First-principles data

With DFT (r2SCAN), we obtain for monoclinic Mg2PdAu8 (C2/m, No. 12) an average interband ε₂ between 800 and 2500 nm of 41.
Experiment gives Ag8SiSe6 (β'') an optical gap of 0.97 eV (295 K, absorption edge). With DFT (r2SCAN), we obtain for Ag8SiSe6 (Pmn21) a r2SCAN band gap without spin-orbit coupling of 0.50 eV.
Calculations on the 119Sn Mössbauer spectrum of trigonal LuSnSbO6 (P312, No. 149) with DFT (r2SCAN) yield a Sn Mössbauer shift δ (w.r.t. CaSnO3 or SnO2) of 0.13 mm/s, a ΔE_Q(Sn) of -0.49 mm/s, a main component V_zz of the EFG tensor at Sn of 5.91 ×10²¹ V/m² and an electric field gradient asymmetry η at the tin nucleus of 0.00.
Calculations on cubic Y3ScO6 (Ia-3, No. 206) with GW (G0W0@r²SCAN) yield a computed direct band gap of 5.91 eV, a quasiparticle weight at the valence band maximum of 0.77, a quasiparticle renormalization factor Z at the CBM of 0.83, a computed E_g^SOC of 5.90 eV and a computed E_g^dir (with SOC) of 5.90 eV.